At the r2SCAN+rVV10 level, (Ga, Gd)-codoped w-AlN with Ga on 12.5% and Gd on 12.5% of cation sites (stress-free, one quasi-random Al36Ga6Gd6N48 cell) shows a CN_eff(Al) of 4.0, an average bond length lav of Al of 1.904 Å, a CN_eff(Gd) of 4.0, an average bond length lav of Gd of 2.215 Å, a CN_eff(Ga) of 4.0 and an average bond length lav of Ga of 1.968 Å.

According to r2SCAN+rVV10, Al-doped, O-deficient tetragonal ZrO2 (P42/nmc) with Al on 6.25% of cation sites and compensating vacancies on 1.56% of O sites (clamped to the polar phase's (111) plane at -2% biaxial strain, in its own lowest orientation, one quasi-random Zr30Al2O63 cell) has a CN_eff(Al) of 4.0, an average bond length lav of Al of 1.818 Å, a CN_eff(Zr) of 6.5, an average bond length lav of Zr of 2.141 Å, a CN_eff(O) of 3.1 and an average bond length lav of O of 2.115 Å.

At the r2SCAN+rVV10 level, B1-phase AlN with Be occupying 4.17% and Hf occupying 4.17% of cation sites (stress-free, one quasi-random Al44Be2Hf2N48 cell) shows a CN_eff(Al) of 5.9, an average bond length lav of Al of 2.023 Å, a CN_eff(Hf) of 5.9, an average bond length lav of Hf of 2.115 Å, a CN_eff(Be) of 3.1 and an average bond length lav of Be of 1.770 Å.

According to r2SCAN+rVV10, B1-phase AlN with Li occupying 16.7% and V occupying 16.7% of cation sites (stress-free, one quasi-random Al32Li8V8N48 cell) has a CN_eff(Al) of 5.8, an average bond length lav of Al of 2.016 Å, a CN_eff(V) of 4.3, an average bond length lav of V of 1.891 Å, a CN_eff(Li) of 5.9 and an average bond length lav of Li of 2.101 Å.